First-principles data

Calculations on a Zn atom (bonded to 4 O; 3.40 Å from the defect) at interstitial H (charge +1; as a hydroxyl; nearest metals Zn at 2.5 Å, Zn at 2.6 Å, In at 2.8 Å, Zn at 2.8 Å and Zn at 2.9 Å) in amorphous multicomponent oxide with In, Ga and Zn cations in a mole ratio of 1:1:2 with r2SCAN (remark: such values missed their lab check; a learned potential made the glass) yield a zinc-67 quadrupolar coupling C_Q of -16.6 MHz and a quadrupole asymmetry parameter η of 0.75.